When Hf4SSe7 (Cm) is calculated with LAK (remark: doubtful: it includes the strain energy of another functional's geometry), the E_f is -1.49 eV atom⁻¹. When CuPt-ordered Ga2AsSb (R3m) (-3% uniaxial strain along [0001]) is calculated with DFT-r2SCAN, the average Poisson strain is 0.629 %. When orthorhombic NaH2N (uniaxially strained by +1.5% along [001]) is calculated with HSE06@PBE, the computed direct band gap is 3.301 eV. We ran DFT-PBEsol on ordered Sc0.5Al0.5N (R-3m, rhombohedral) and found that its static dielectric constant κ is 31.4.